| Crystal | Space group | Case | experiment | Method | Remark | Result |
|---|---|---|---|---|---|---|
| L12 FePd3 | Pm-3m | -1.6% uniaxial strain along [110] | unstrained FePd3 (Pm-3m): ordered moment 2.86 μB (for Fe, ordered alloy, neutron diffraction) | PBEsol | - | electronic DOS in a window of about ±0.2 eV centered on the Fermi energy 0.856 states/eV per atom; mean Fermi velocity ⟨v_F⟩ 2.779 10⁵ m/s; degree of spin polarisation around E_F -51.62 %; maximum local spin moment 3.318 μ_B; total energy per atom referenced to zero strain 2.839 meV atom⁻¹; uniaxial stress (tension positive) -4.126 GPa |
| intermetallic TaRu | P4/mmm | +1% biaxial strain in the (100) plane, other dimensions held | - | HSE06 | - | electronic DOS in a window of about ±0.2 eV centered on the Fermi energy 0.634 states/eV per atom; mean Fermi velocity ⟨v_F⟩ 7.197 10⁵ m/s |
| ordered Mg0.5Zn0.5Se | P4/mmm | - | - | HSE06 | - | electronic DOS in a window of about ±0.2 eV centered on the Fermi energy 0.152 states/eV per atom; mean Fermi velocity ⟨v_F⟩ 2.573 10⁵ m/s |
| SeSiTa2Te | P3m1 | +2% uniaxial strain along [1-100] | - | PBEsol | - | electronic DOS in a window of about ±0.2 eV centered on the Fermi energy 0.276 states/eV per atom |
| intermetallic Y2Pt2In | P4/mbm | - | - | HSE12s+SOC | doubtful | electronic DOS in a window of about ±0.2 eV centered on the Fermi energy 0.442 states/eV per atom |
| K4PdP2 | R-3m | - | - | r²SCAN-L | - | electronic DOS in a window of about ±0.2 eV centered on the Fermi energy 0.964 states/eV per atom |
| W2Mo2Ni | P1 | +1.5% biaxial strain in the (001) plane | - | PBEsol | doubtful: it relaxed to a cell whose proportions differ from the given one's by over 8% | electronic DOS in a window of about ±0.2 eV centered on the Fermi energy 1.012 states/eV per atom; total energy per atom referenced to zero strain 5.312 meV atom⁻¹; average of the two in-plane principal stresses (tension taken as positive) 3.980 GPa |
| AlB2-type manganese diboride | P6/mmm | - | - | PBEsol | not the ground state | electronic DOS in a window of about ±0.2 eV centered on the Fermi energy 0.310 states/eV per atom; mean Fermi velocity ⟨v_F⟩ 4.936 10⁵ m/s; degree of spin polarisation around E_F -0.99 %; G_VRH 186.7 GPa; VRH Young's modulus 459.8 GPa; elastic constant C11 644.6 GPa |
| intermetallic RuCu3Al5 | I-4m2 | -1.2% uniaxial strain along [100] | - | LDA | - | electronic DOS in a window of about ±0.2 eV centered on the Fermi energy 0.460 states/eV per atom |
| Y2Cr2C3 | C2/m | +2% biaxial strain in the (001) plane | - | r²SCAN+rVV10+SOC | - | electronic DOS in a window of about ±0.2 eV centered on the Fermi energy 0.642 states/eV per atom |
| LaO2 | P42/mnm | - | - | MS1 | doubtful: a missing or small moment may come from starting with too little spin, or none | electronic DOS in a window of about ±0.2 eV centered on the Fermi energy 0.298 states/eV per atom; ΔE (vs. C2/m phase) 466.9 meV atom⁻¹ |
| intermetallic Mg3La3NiPd2 | P-62m | - | - | HISS+SOC | - | electronic DOS in a window of about ±0.2 eV centered on the Fermi energy 0.595 states/eV per atom |